With PBE0-D3(BJ)//ωB97X-D3(BJ), we obtain for gaseous Rh(allyl)3 (name: tris(allyl)rhodium) (remark: not checked against measurements) an ionization energy without geometry relaxation of 7.56 eV, an adiabatic IP of 6.92 eV, an AEA with rearrangement upon electron attachment of 0.11 eV and a vertical detachment energy (VDE) of the structurally rearranged anion of 1.36 eV.
Calculations on gaseous BH(NH2) (name: amidohydridoboron) with B2GP-PLYP-D3(BJ)//ωB97X-D3(BJ) (remark: not checked against measurements) yield an ionization energy without geometry relaxation of 8.05 eV and an adiabatic IP of 6.88 eV.
With r2SCAN-D4//ωB97X-D3(BJ), we obtain for gaseous RuBr2(CO)3 (name: dibromotricarbonylruthenium) (remark: not checked against measurements) an ionization energy without geometry relaxation of 9.04 eV, an adiabatic IP of 8.90 eV, a vertical electron affinity (VEA) of 2.39 eV, an adiabatic electron affinity (EA_a) of 2.93 eV and an anion vertical detachment energy of 3.17 eV.
Calculations on gaseous Ti(NMe2) (name: (dimethylamido)titanium) with r2SCAN-D4//ωB97X-D3(BJ) (remark: not checked against measurements; a ground state's spin is unsure; an electronic state is unsure) yield an ionization energy without geometry relaxation of 6.06 eV.